r2SCAN predicts that the (11-20) AlCr4GeC2 surface (space group P-6m2) (t_film = 4.3 Å) has a density of states within about 0.2 eV of the Fermi energy of 0.434 states/eV per atom and a spin polarisation in the vicinity of the Fermi level of 34.42 %.